{"compound": "Ba2WO2N2", "space_group": "P2_1/c, #14", "method": "DFT-r2SCAN", "compression modulus [GPa]": 66}
{"compound": "BiAlO3", "space_group": "I4/m, #87", "method": "r2SCAN+rVV10", "compression modulus [GPa]": 91}
{"compound": "NbMo3B5", "space_group": "Cmcm, #63", "method": "DFT-r2SCAN", "compression modulus [GPa]": 315}
{"compound": "LaAl3SiC4", "space_group": "I4/m", "method": "DFT-r2SCAN", "compression modulus [GPa]": 166}
{"compound": "CuBe4AlO6", "space_group": "P6_3/mmc, #194", "method": "DFT-PBEsol", "compression modulus [GPa]": 205}
{"compound": "PbCu2HgTe4", "space_group": "I-42m, #121", "method": "r2SCAN+rVV10", "compression modulus [GPa]": 49}
{"compound": "Pt3Te8", "space_group": "R-3", "method": "DFT-r2SCAN", "compression modulus [GPa]": 53}
{"compound": "BaPd5Si", "space_group": "P4/mmm", "method": "DFT-r2SCAN", "compression modulus [GPa]": 107}
{"compound": "TiSiO4", "space_group": "I41/amd", "method": "r2SCAN+U", "compression modulus [GPa]": 246}
{"compound": "Li2PbW3O12", "space_group": "P2/c", "method": "r2SCAN+U", "compression modulus [GPa]": 103}
{"compound": "HfZr2TiSi6Se2", "space_group": "Pmma, #51", "method": "DFT-r2SCAN", "compression modulus [GPa]": 92}
{"compound": "Rb2Zr9Ru12Al5Sb2", "space_group": "P-4m2, #115", "method": "DFT-r2SCAN", "compression modulus [GPa]": 58}
{"compound": "Na11Zr24N36", "space_group": "Pmmm, #47", "method": "DFT-r2SCAN", "compression modulus [GPa]": 180}
{"compound": "RhIrP", "space_group": "Fm-3m", "method": "DFT-r2SCAN", "compression modulus [GPa]": 273}
{"compound": "CaSnTeO6", "space_group": "P312, #149", "method": "r2SCAN+rVV10", "compression modulus [GPa]": 112}
{"compound": "Ba20Bi3Sc8O28", "space_group": "Pmmm, #47", "method": "DFT-r2SCAN", "compression modulus [GPa]": 69}